## LaSeO3F in P-1, (100) surface, 9.2 Å film
HSE06 results
theoretical minimum direct energy gap: 5.978 eV

## (11-20)-oriented RbNbCl6 surface in R-3, film 9.4 angstroms in thickness
HSE06 results
average nearest-neighbor distance ⟨dNN⟩: 2.475 Å
film thickness (nucleus to nucleus): 8.770 Å
shortest interatomic distance: 2.315 Å